Simulation summary

Task: estimate the r2SCAN meta-GGA result for Hf1 La1 O11 Ta3 (space group C2).
Answer: electron effective mass 6.20 electron masses

Q: What does r2SCAN meta-GGA give for Ca2In2O5 (space group Ima2)?
A: The electron effective mass is 0.37 electron masses.

Q: What does r2SCAN+U give for Na3MnCl6 (space group P21/c)?
A: The electron effective mass is 20.00 electron masses.

Q: What does r2SCAN+rVV10 give for C14H14O2S2 (space group C2/c)?
A: The electron effective mass is 21.00 electron masses.